Calculated properties

We ran r²SCAN on TaTiSbO6 [Pna21, No. 33] and found that its formation energy per atom is -2.67 eV per atom.
When TaBi15Ba24O64 [R3m, No. 160] is calculated with r²SCAN, the formation energy per atom is -2.00 eV per atom.
When podlesnoite (BaCa2C2O6F2) is calculated with r²SCAN, the formation energy per atom is -2.86 eV per atom.
When AlAu3Sc4 [R-3m, No. 166] is calculated with r²SCAN+rVV10, the formation energy per atom is -0.76 eV per atom.
When Ag2ZnSnS4 [I-4] is calculated with HSE, the formation energy per atom is -0.51 eV per atom.
We ran r²SCAN+rVV10 on Bi4TeS5 [Cm, No. 8] and found that its formation energy per atom is -0.40 eV per atom.
We ran HSE on MoLa2O6 [I-42m, No. 121] and found that its formation energy per atom is -2.94 eV per atom.
When Fe4Zr4Ge7 [I4/mmm, No. 139] is calculated with r²SCAN, the formation energy per atom is -0.51 eV per atom.
When BiSnPt [P2/m, No. 10] is calculated with r²SCAN, the formation energy per atom is -0.33 eV per atom.
We ran r²SCAN+D4 on SiS [Cmcm, No. 63] and found that its formation energy per atom is 0.01 eV per atom.
When Ga5RhDy [P4/mmm, No. 123] is calculated with r²SCAN, the formation energy per atom is -0.63 eV per atom.
When SnSi23 [Pm-3n, No. 223] is calculated with r²SCAN, the formation energy per atom is 0.15 eV per atom.
When Zn5Ni2 [P4/mbm, No. 127] is calculated with r²SCAN, the formation energy per atom is -0.17 eV per atom.
When TlSc3B [Pm-3m, No. 221] is calculated with LDA, the formation energy per atom is -0.40 eV per atom.
When ZrZn16Ge8Si7N32 [P1, No. 1] is calculated with r²SCANh, the formation energy per atom is -0.66 eV per atom.
We ran r²SCAN+rVV10 on Ca6N2Te3 [R-3c, No. 167] and found that its formation energy per atom is -1.58 eV per atom.
When Sn2Co3Ti2 [R3m, No. 160] is calculated with r²SCAN, the formation energy per atom is -0.35 eV per atom.
When AgPTe [Pnma] is calculated with r²SCAN, the formation energy per atom is 0.05 eV per atom.
We ran r²SCAN on SrPr7Nb8O32 [C2] and found that its formation energy per atom is -3.31 eV per atom.
When La2H3P3O9 [Pnma, No. 62] is calculated with r²SCAN, the formation energy per atom is -2.48 eV per atom.
We ran r²SCAN+rVV10 on NaSbBr4 [P2/c] and found that its formation energy per atom is -1.00 eV per atom.
We ran r²SCAN on Ga3RuY3 [C2/m, No. 12] and found that its formation energy per atom is -0.69 eV per atom.
We ran r²SCAN+rVV10 on FeSi4P4 [P1, No. 1] and found that its formation energy per atom is -0.28 eV per atom.
When Rh2MnSe4 [C2/m, No. 12] is calculated with r²SCAN+rVV10, the formation energy per atom is -0.61 eV per atom.